First-principles data

B2 NiMn (Pm-3m), at 4 GPa; PBEsol; lattice constant a 2.849 Å; density 8.161 g/cm³; mean distance to the nearest neighbour 2.467 Å; shortest distance from Mn to its first shell of neighbours 2.467 Å; longest distance from Mn to its first shell of neighbours 2.467 Å; change in volume -2.068 % [experiment: NiMn (β, cubic, Pm-3m) at ambient pressure: a = 2.97 Å (powder, precipitate isolated from aged Fe-Ni-Mn martensite, X-ray diffraction)]
HfSn3Se8 (P-3m1); PBE+D3(BJ); lattice constant a 7.637 Å; lattice constant c 6.033 Å; density 6.356 g/cm³; mean distance to the nearest neighbour 2.700 Å; shortest distance from Sn to its first shell of neighbours 2.713 Å; longest distance from Sn to its first shell of neighbours 2.743 Å